First-principles data

K2NaLiSSe in Pmm2, +1% biaxial strain in the (100) plane; r2SCAN; strain energy 0.838 meV/atom; average in-plane stress (σxx + σyy)/2 (tensile > 0) 0.516 GPa
SnSi₂Ge₃ in I4̄m2, #119, +2% uniaxial strain along [001], other dimensions held; GFN1-xTB (tight binding); strain energy 3.039 meV/atom; uniaxial stress (tension positive) 1.959 GPa